First-principles data

Formula	Space group	Case	Method	ΔHf [eV per atom]	measured
orthorhombic Sn2Rh2Sr3	No. 57	-	r2SCAN	-0.68	-
cubic antiperovskite BiSr3N	-	-	r2SCANh	-1.08	-
hexagonal HgSHCl	No. 186	-	r2SCAN+rVV10	-0.39	-
stannite GaZn2CuSe4	No. 121	-	r2SCAN	-0.71	-
tetragonal CuAgSe2	No. 138	-	r2SCAN	-0.04	-
monoclinic TiTeSe	No. 11	-	r2SCAN+rVV10	-1.06	-
NiFe2O4	P4122	-	r2SCAN+rVV10	-1.62	NiFe2O4 (trevorite, Fd-3m): formation enthalpy = -1070.5 kJ/mol (298 K)
monoclinic Ga16Pd4Ho4H	No. 8	non-spin-polarized	r2SCAN	-0.55	-
cubic W31Sr	No. 225	-	r2SCAN	0.19	-
Cu2MgSiTe3S	Cm	-	r2SCAN+rVV10	-0.42	-
cubic CdEu3O	No. 221	-	r2SCAN	-1.37	-
paraelectric Ta2Bi2SrO9	No. 139	-	r2SCAN	-2.58	-
Mg3Al2N4	C2/c	-	r2SCANh	-1.15	-
trigonal Sc17Cu18LaO36	No. 164	-	r2SCANh	-2.62	-
cubic AlInPd2	No. 225	-	r2SCAN	-0.67	-
orthorhombic PbNiCe	No. 62	-	r2SCAN	-0.45	-